Computed values

formula, case, functional, remark, ΔE_ads of the pre-reaction complex (negative when bound) [eV], net energy change from isolated reactants to isolated products [eV], "reaction energy at the best site found, after byproduct desorption and relative to the separated reactants [eV]", "energy of the adsorbed products relative to the separated reactants, prior to desorption [eV]", desorption energy of the gaseous byproduct [eV]
"SiO2(101) (α-cristobalite, 4.9 single silanols/nm²)", "reaction O-SiHCl2* + N2O → O-SiCl2(OH)* + N2 (oxidant's insertion; following O-H* + SiHCl3 → O-SiHCl2* + HCl; the grafted Si is bonded to one O of the surface), computational cell spanning 1.63 nm^2", HSE06-D3(BJ)//r²SCAN+rVV10, not checked against measurements, -0.27, -3.92, -4.28, -4.05, 0.13